First-principles data

Task: estimate the transition-state theory on rev-vdW-DF2//r2SCAN+rVV10 result for the reaction N2H4 → NHNH2* + H* (dissociative adsorption) on bare W(110) (1.13 nm² cell) (remark: r2SCAN+rVV10 missed its lab check on barriers).
Answer: log10 k_ads→TS (k in s⁻¹) at 100 °C 6.8, log10 k_ads→TS (k in s⁻¹) at 200 °C 8.1, log10 k_ads→TS (k in s⁻¹) at 300 °C 8.9 and log10 k_ads→TS (k in s⁻¹) at 400 °C 9.5

Q: What does HSE06 give for a magnesium interstitial (Mg_i) in theta-aluminum oxide (ground-state configuration along the migration path) (remark: a rival form or path lies close; not checked against measurements)?
A: The P_min (q = +2, E_F at VBM), lowest principal value of the elastic dipole tensor P_ij (P > 0 for expansion) is 5.0 eV, the intermediate principal value of the elastic dipole tensor (positive = expansive) for charge state +2, Fermi level at the VBM is 15.4 eV and the maximum principal elastic dipole, charge +2, E_F − E_VBM = 0 (positive for expansion) is 23.0 eV.

Q: What does r²SCAN give for an O atom (bonded to 1 In, 1 Ga and 2 Zn; 2.48 Å from the defect) at an O vacancy holding one H (charge +1; as H on metal; the missing O was bonded to 3 In and 1 Ga; nearest metals Ga at 1.9 Å, In at 2.2 Å, In at 2.4 Å, In at 2.6 Å and Ga at 3.6 Å) in amorphous-phase InGaZnO4 (remark: such values missed their lab check; a learned potential made the glass)?
A: The ¹⁷O QCC (C_Q) is 2.09 MHz and the electric field gradient asymmetry parameter is 0.70.

Q: What does harmonic transition-state theory on RPBE//rev-vdW-DF2 give for the reaction TaCp(CO)4* → TaCp(CO)3* + CO* on Si-terminated TaSi2(10-12) (remark: the surface itself rearranges; no saddle, and the path may rise further)?
A: The log10(k_rev/s⁻¹) at 300 °C, per site at unit coverages is -8.3.

Q: What does r2SCAN+rVV10 on rescaled r2SCAN geometries give for C bound to the Si vacancy in trinickel silicide (Pm-3m) (C in 4-fold Ni coordination) (remark: not checked against measurements)?
A: The binding energy of interstitial carbon to the vacancy excluding ZPE (positive for attraction) is 0.95 eV and the vacancy trap binding energy for the carbon interstitial (attraction positive, r2SCAN ZPVE included) is 1.00 eV.

Task: estimate the transition-state theory on optB88-vdW//r2SCAN+rVV10 result for the reaction O-[C4H12NSi]* + HfCp2Me2 → O-Hf(C5H5)2Me* + [C4H12NSi]Me (HfCp2Me2 = bis(cyclopentadienyl)dimethylhafnium) at a full inhibitor layer of bis(dimethylamino)dimethylsilane (bound by SiMe2(NMe2)2 + H* → SiC4H12N* + C2H7N; 1.7 per nm²) on a-HfO2 with a surface OH coverage of 6.7 per nm² (1.19 nm² slab cell, gas phase at 10 Pa) (remark: not checked against measurements; a higher saddle may lie on the way; from a constrained structure, not a true saddle; one patch of a glass that a learned potential made; with estimated vibrations).
Answer: log10 of the first-order rate constant for reaction of the adsorbed species, in s⁻¹, at 250 °C -21.1

Q: What does ωB97X-D3(BJ) give for the reaction of Rh(CH2CHCH2)3 with HI to form Rh(CH2CHCH2)2I and CH3CHCH2 in the gas phase?
A: The reaction entropy change ΔS at 298 K and a pressure of 1 bar is 46.8 J/(mol K) and the ΔZPVE from reactants to products is 10.1 kJ/mol.

Task: estimate the detailed balance with unit sticking on rev-vdW-DF2 result for TiCl4 adsorbed on C54-TiSi2(111) with Si termination (remark: this method missed its lab check on binding energies).
Answer: lg(k_des/s⁻¹) at T = 200 °C 8.8, lg(k_des/s⁻¹) at T = 300 °C 10.0 and lg(k_des/s⁻¹) at T = 400 °C 10.9